1. CaSiTeO$_{6}$ (space group P312, No. 149): r²SCAN+U, scaled to measurement energy of Mn²⁺'s emission from r2SCAN+U 2.40 eV
2. SnMgCaS$_{4}$ (space group Pnma, No. 62): r²SCAN+U, scaled to measurement energy of Mn²⁺'s emission from r2SCAN+U 1.63 eV
3. Pb$_{8}$CdB$_{6}$O$_{18}$ (space group R-3, No. 148): r²SCAN+U, scaled to measurement energy of Mn²⁺'s emission from r2SCAN+U 1.80 eV
4. Sr2TaAs3O12 (space group P-31m): r²SCAN+U, scaled to measurement energy of Mn²⁺'s emission from r2SCAN+U 2.54 eV
5. CaMgGe2O6 (space group C2/c): r²SCAN+U, scaled to measurement energy of Mn²⁺'s emission from r2SCAN+U 1.86 eV
6. Ca4Pb4Mg4W3TeO24 (space group P1): r²SCAN+U, scaled to measurement energy of Mn²⁺'s emission from r2SCAN+U 1.60 eV
7. MgPbI$_{4}$ (space group P2/m, No. 10): r²SCAN+U, scaled to measurement energy of Mn²⁺'s emission from r2SCAN+U 1.83 eV
8. anhydrous magnesium sulfate (space group I-4, No. 82): r²SCAN+U, scaled to measurement energy of Mn²⁺'s emission from r2SCAN+U 2.35 eV
9. ZrCaLiNaF$_{8}$ (space group C2, No. 5): r²SCAN+U, scaled to measurement energy of Mn²⁺'s emission from r2SCAN+U 2.34 eV
10. Y$_{2}$CaO$_{4}$ (space group Fd-3m, No. 227): r²SCAN+U, scaled to measurement energy of Mn²⁺'s emission from r2SCAN+U 2.72 eV
11. kotoite (trimagnesium diborate): r²SCAN+U, scaled to measurement energy of Mn²⁺'s emission from r2SCAN+U 1.78 eV
12. AlMgBO$_{4}$ (space group Pnma, No. 62): r²SCAN+U, scaled to measurement energy of Mn²⁺'s emission from r2SCAN+U 1.83 eV